According to DFT-r2SCAN, a (110)-oriented Cu2HgGeSeS3 surface [Cm] (terminated by a half-occupied layer of Hg, with Se beneath, from the bulk band edges) has a conduction band minimum below the vacuum level of 4.56 eV.